First-principles data

According to HSE06 ΔSCF on r²SCAN+rVV10 geometries, a C atom (bonded to 3 H and Si; one of 6 alike) of intact adsorbed SiMe3(NHSiMe3) on bare α-Al2O3 (0001) substrate (adsorbate coverage of 0.73 per nm²) (remark: not checked against measurements) has a core-level C 1s binding-energy shift (relative to C bonded to 3 H and Si in gaseous SiMe3(NHSiMe3)) of -0.32 eV.
According to HSE06 ΔSCF on r²SCAN+rVV10 geometries, a C atom (in C13H17HfO4; bonded to H, 2 C and Hf; C-C 1.48 to 1.54 Å, C-Hf 2.29 Å) of the adsorbed product of the step O-Hf(MeCp)2(OMe)* + O3 → O-Hf(MeCp)(OMe)(MeCpO3)* (earlier: Hf(MeCp)2Me(OMe) binds at O-H and loses Me as CH4) on hydroxylated α-cristobalite SiO2(101) (single silanols, 4.9 OH/nm²) (adsorbate coverage of 0.61 per nm²) (remark: not checked against measurements; the product may have lower forms) has a core-level C 1s binding-energy shift (relative to C bonded to H, 2 C and Hf in gaseous Hf(MeCp)2Me(OMe), a mean over 4 such atoms) of -0.55 eV.